DFT results

zinc-blende BP (space group F-43m), interstitial carbon, 1 × 10²⁰ neutral defects per cubic centimeter by PBEsol (partly with r²SCAN force constants) + T-matrix and Boltzmann transport (remark: the same calculation in r2SCAN missed its lab check; from a small supercell, whose images affect the defect strongly; the force constants are rough) -> phonon thermal conductivity kph at room temperature for a Casimir length of 20 nm 24.9 W/mK, phonon thermal conductivity kph at room temperature for a Casimir length of 100 nm 50.8 W/mK, phonon thermal conductivity kph at room temperature for a Casimir length of 1000 nm 75.2 W/mK
cubic WN (space group Pm-3m), carbon trapped by the nitrogen vacancy, C at a site neighboring 4 W by r2SCAN meta-GGA -> d_min(C-W) 2.05 Å, d(C–V_N) with the vacancy at the nearest ideal N site 0.00 Å
a-SiO2 slab with a surface OH concentration of 4.1 per nm², reaction (O)2Ta(NMe2)3* + H2O → (O)2Ta(NMe2)2(OH)* + HNMe2 (co-reactant's ligand exchange; following O-H* + Ta(NMe2)5 → O-Ta(NMe2)4* + HNMe2 and then O-H* + O-Ta(NMe2)4* → (O)2Ta(NMe2)3* + HNMe2; the grafted Ta is bonded to two O of the surface), slab area 1.45 nm² per cell by transition-state theory on r²SCAN+rVV10 (remark: this method missed its lab check on barriers; a higher saddle may lie on the way; one patch of a glass that a learned potential made) -> log10 reaction rate (s⁻¹ per free site, from the gas, 1 Torr, 300 °C) 4.6, log10 reaction rate (s⁻¹ per free site, from the gas, 1 Torr, 400 °C) 4.2, log10 k for the surface reaction of the adsorbed reactant (k in s⁻¹, 100 °C) 6.2, log10 k for the surface reaction of the adsorbed reactant (k in s⁻¹, 200 °C) 7.4, log10 k for the surface reaction of the adsorbed reactant (k in s⁻¹, 300 °C) 8.3, log10 k for the surface reaction of the adsorbed reactant (k in s⁻¹, 400 °C) 8.8
diffusion of N toward the bulk at the Al/Rh-terminated RhAl(110) surface, weakest-bound of 4 N adatoms per supercell (5.3 atoms/nm²), from its preferred subsurface site in the top 2.15 Å to its preferred site 2.15 to 4.3 Å below the surface, others still adsorbed by rev-vdW-DF2 (remark: not checked against measurements; not the effective barrier, as the route passes a lower minimum that would trap the atom) -> transition-state energy relative to the initial state, excluding zero-point energy 1.76 eV
amorphous form of In2O3, O atom (bonded to 3 In at 2.03 to 2.17 Å), pristine structure from quench run 7 by r2SCAN meta-GGA (remark: such values missed their lab check; a learned potential made the glass; the sign means little, as η is near 1) -> ¹⁷O quadrupole coupling constant (C_Q) -3.28 MHz, ηQ 0.95
bare Ge(100), with buckled dimers (p(2×2)), band of the N-C stretch of CH3 bonded to N (mixed with the N-C stretch of CH2 bonded to C and N; rock of CH3 bonded to C; the highest in wavenumber of 3 such; one mode per cell) at the reacting site after the step Hf(NEtMe)4 → Hf(NEtMe)3* + NEtMe*, 1.3 nm² cell by rev-vdW-DF2 (remark: the product may have lower forms) -> wave number (harmonic) 1175 cm-1
Mo at the Cu/TaN coincidence phase boundary, (111) plane of Cu against the Ta-terminated (0001) plane of WC-type TaN, substitution at the most open Cu site, coverage one solute per 0.66 nm², 4 and 3 surface cells matched, relative rotation 30°, TaN strained -0.6% and -0.6% by r2SCAN meta-GGA (remark: not checked against measurements; an idealized interface, with no sites tried inside the TaN) -> E_seg relative to a substitutional site in bulk Cu (negative if bound) -1.13 eV
Li-Ti co-doped wurtzite GaN with 8.33% Li and 16.7% Ti on the cation sites, zero stress, single Ga36Ti8Li4N48 SQS, monodomain state by DFT-LDA (remark: not checked against measurements) -> stiffness matrix element C11 300 GPa, stiffness matrix element C12 131 GPa, stiffness matrix element C13 107 GPa, stiffness matrix element C33 298 GPa, stiffness matrix element C44 78 GPa
4H-SiC, calcium-on-carbon substitution, 4H, C(h) site, q = +2, Ca off-center, no phonon–carrier scattering, orientational average by PBEsol (partly with r²SCAN force constants) + T-matrix and Boltzmann transport (remark: the same calculation in r2SCAN missed its lab check on dopants that give free carriers; the defect's scattering is probably a little low; may not be converged in the phonon mesh; rough, as it's largely extrapolated to long waves; rough, as its electronic state depends on the k-points) -> 300 K lattice thermal conductivity at a defect density of 1E21 cm-3 50.7 W/mK
amorphous CaMgSi2O6 network, reaction Si-O + NH3 → Si-NH2 + H-O of one molecule with one Si-O bond, at one 1.62 Å bond picked for a low transition state, with the attacked Si bonded to 4 O, and the leaving O to 1 Si, 2 Mg and 1 Ca at angles of 77°, 96° and 147° to the bond by r²SCAN+rVV10 (remark: a learned potential made the glass; other bonds change too) -> zero-point shift in the energy of the molecular precursor state at the bond (free gas and empty glass as reference) 0.15 eV
initially bare wurtzite ZnO(10-10), then modified (O replaced by 2 Cl: 1.5 per nm²), recoil ejection of Zn from the surface, kick along the outward normal to the Zn atom, which has 2 Zn-O and 2 Zn-Cl bonds to the surface and lies 2.85 Å below the highest atom, 1.34 nm² cell at 0 K, one trajectory after a recoil of 13.85 eV, the departing fragment being the kicked atoms with any ligands that hung on them, less any that have broken away by r²SCAN molecular dynamics -> F_restore on the departing fragment, t = 8.43 fs 3.66 eV/Å, F_restore on the departing fragment, t = 17.53 fs 2.95 eV/Å, F_restore on the departing fragment, t = 25.57 fs 1.25 eV/Å, F_restore on the departing fragment, t = 35.45 fs 1.85 eV/Å, F_restore on the departing fragment, t = 45.85 fs 2.82 eV/Å, F_restore on the departing fragment, t = 55.38 fs 2.12 eV/Å
amorphous In-Ga oxide (In:Ga = 1:2), random O atom, defect-free by r²SCAN with a full core hole (remark: such values missed their lab check; a learned potential made the glass) -> site-averaged oxygen K-edge X-ray absorption onset for the 8 atoms bound to 2 indium and 2 gallium (taken at 0.25 Mb after 1 eV broadening and calibration to the experimental peak of ZnO) 532.27 eV, site-averaged oxygen K-edge X-ray absorption onset for the 4 atoms bound to 3 indium and 1 gallium (taken at 0.25 Mb after 1 eV broadening and calibration to the experimental peak of ZnO) 532.06 eV, site-averaged oxygen K-edge X-ray absorption onset for the 21 atoms bound to 1 indium and 2 gallium (taken at 0.25 Mb after 1 eV broadening and calibration to the experimental peak of ZnO) 532.44 eV, center of gravity of the O K-edge absorption from 528 to 548 eV (mean of 64 sites, 1 eV broadening, energy scale calibrated to the measured ZnO peak) 538.67 eV, normalized first moment of the O K-edge XAS over 528–548 eV (1 eV broadening, energy axis aligned to the experimental ZnO peak, lowest of 64 sites) 538.01 eV, O K-edge XANES centroid energy (max. of 64 sites, range 528–548 eV, broadening 1 eV, calibrated to the expt. ZnO peak) 539.54 eV